Computed values

Task: estimate the r2SCAN on HSE06 geometries result for a substitutional Mg dopant in diamond cubic silicon (space group No. 227) (charge 0, spin 1, about C3v symmetry, nucleus: Si with 4 Si at 2.32 to 2.36 Å, 2.32 Å from the atom with the most spin, mean of 3 alike).
Answer: net spin on the atom (in its Voronoi cell) 0.011 electrons